Simulation summary

PET-OMat-S (machine-learned potential) gives Ti8Fe3Ag in P4/mmm an elastic stiffness c44 of 56.49 GPa, a ν$_{H}$ of 0.302, a longitudinal sound velocity v$_{l}$ (polycrystalline) of 5.930 km/s, a speed of sound (shear waves, polycrystal) of 3.157 km/s and a θ$_{D}$^el of 426.1 K.

GGA-PBEsol predicts that TiFeSi$_{2}$ in Fm$\bar{3}$m, No. 225 (on the lattice of MnFeSi2) has an elastic stiffness c44 of 39.80 GPa, a largest local magnetic moment (spin contribution) of 1.003 Bohr magnetons, a ν$_{H}$ of 0.464 and a longitudinal sound velocity v$_{l}$ (polycrystalline) of 7.629 km/s.